Computed values

| crystal | symmetry | theory | strongest infrared line [cm-1] | strongest infrared line's intensity [km/mol] | total infrared intensity [km/mol] | highest polar longitudinal frequency [cm-1] |
|---|---|---|---|---|---|---|
| MgFeCrO4 | Imma | r²SCAN+U and HSE06 | 435 | 1059 | 5052 | 707 |
| BaHgSnS4 | Ama2 | r²SCAN+rVV10 and r²SCAN | 216 | 244 | 2033 | 394 |
| ScGaAl2O6 | C2/c | r²SCAN | 685 | 1228 | 8062 | 901 |
| Cs2Li2TiO4 | P-1 | r²SCAN | 671 | 974 | 4818 | 800 |
| DyAsO4 | I41/amd | r²SCAN | 793 | 1638 | 3903 | 938 |
| α-Na2UO4 | - | r²SCAN | 383 | 1432 | 4390 | 795 |
| Cr2OSe | P2_1/m | r²SCAN and HSE06 | 532 | 715 | 1893 | 601 |
| In5S5Cl | P21/m | r²SCAN | 195 | 808 | 4452 | 333 |